Simulation summary

Ta2NbV2N5 (space group P3m1), neutral V-on-Ta antisite (site 1 of 2), 40-atom cell, from the pure elements by BEEF-vdW (remark: doubtful: it includes the strain energy of another functional's geometry) -> formation energy E_f -0.17 eV
CaLa2SnO (space group P4/mmm), neutral O vacancy, 30-atom cell, from the pure elements by PBEsol -> formation energy E_f 6.63 eV